TiO2 (I4/m): calculated and measured properties

Lattice constant a
- calculated, PBEsol: 8.663 Å
- calculated, r²SCAN: 8.698 Å
- lab: 10.161 Å (hollandite TiO2(H))
- lab: 10.18 Å (TiO2-H (hollandite))

Density
- calculated, PBE: 3.63 g/cm³
- calculated, PBEsol: 3.747 g/cm³
- lab: 3.46 g/cm³ (hollandite TiO2(H))

Lattice constant c
- calculated, r²SCAN: 3.762 Å
- calculated, PBEsol: 3.762 Å
- lab: 2.97 Å (hollandite TiO2(H))